Simulation summary

When CuBiO2 in P4mm is calculated with PBE+D3(BJ), the formation energy is -0.7 eV per atom.
We ran PBE+D3(BJ) on AsSbSe2Te in R3m and found that its formation energy is -0.1 eV per atom.
We ran PBE on ordered Cd0.5Zn0.5S0.5Se0.5 in R3m and found that its formation energy is -0.7 eV per atom.
We ran SevenNet-l3i5 (machine-learned potential) on HgZn3S3Te in Cm and found that its formation energy is -0.5 eV per atom.
When rock-salt AgBr in Fm-3m (started as rocksalt) is calculated with r²SCAN+D3(BJ)+SOC, the formation energy is -0.6 eV per atom. In experiments on it, the formation enthalpy is -100.37 kJ/mol (298 K).
We ran PBE on ordered RuGe0.75Si0.25 in R3 and found that its formation energy is -0.3 eV per atom.
When Ni4AgCuIn2 in Pm is calculated with PET-OMat-S (machine-learned potential), the formation energy is 0.0 eV per atom.
We ran MACE-MPA-0 (machine-learned potential) on IrCoAl2 in P21 and found that its formation energy is -0.6 eV per atom.
We ran r²SCAN+D3(BJ) on Ga2Sb2PAs3 in Cm (remark: doubtful: it includes the strain energy of another functional's geometry) and found that its formation energy is -0.1 eV per atom.
We ran MACE-MPA-0 (machine-learned potential) on Cd3Cu5O8 in Imm2 (remark: doubtful: it includes the strain energy of another functional's geometry) and found that its formation energy is -0.7 eV per atom.
We ran r²SCAN on Ba2SrTi3O9 in Cmmm and found that its formation energy is -3.4 eV per atom.
When MgGeO2 in P4/nmm is calculated with LDA (remark: doubtful: it includes the strain energy of another functional's geometry), the formation energy is -2.0 eV per atom.
When zinc-blende ZnTe is calculated with LDA, the formation energy is -0.4 eV per atom. As measured, it has a formation enthalpy of -119.2 kJ/mol (zincblende, 298 K).
When 4H-zinc sulfide in P63mc (P63mc starting geometry (form 1)) is calculated with r²SCAN (remark: doubtful: it includes the strain energy of another functional's geometry), the formation energy is -1.0 eV per atom. As measured, ZnS (sphalerite, F-43m) has a formation enthalpy of -206 kJ/mol (298 K).
When Ge2Au2Te5 in P-3m1 is calculated with rev-vdW-DF2, the formation energy is -0.1 eV per atom.
When ordered ScTa0.5Nb0.5Ag2 in Pmm2 is calculated with PBE (remark: doubtful: it includes the strain energy of another functional's geometry), the formation energy is 0.1 eV per atom.
We ran PBE on TiSiO4 in F-43m and found that its formation energy is -2.9 eV per atom.
When ordered Ge0.25Si0.75O2 in C2/m is calculated with PBEsol (remark: doubtful: it includes the strain energy of another functional's geometry), the formation energy is -2.5 eV per atom.
When IrCo3Si4 in R3 is calculated with MACE-MPA-0 (machine-learned potential), the formation energy is -0.6 eV per atom.
We ran PET-OMat-S (machine-learned potential) on Fe3Pt2Pd3Ag4 in P2/m (remark: not the ground state) and found that its formation energy is 0.0 eV per atom.
We ran PET-OMAD-S (machine-learned potential) on ordered In0.5Al0.5N in P3m1 and found that its formation energy is -0.6 eV per atom.
We ran PBEsol on ordered Sn0.5Si1.5GeC in Cm (remark: doubtful: it includes the strain energy of another functional's geometry) and found that its formation energy is 0.2 eV per atom.
When HfSi3C4 in P3m1 is calculated with TPSS (remark: doubtful: it includes the strain energy of another functional's geometry), the formation energy is -0.2 eV per atom.
When ordered CrTa0.5Nb0.5O4 in Imm2 is calculated with PBEsol, the formation energy is -2.5 eV per atom.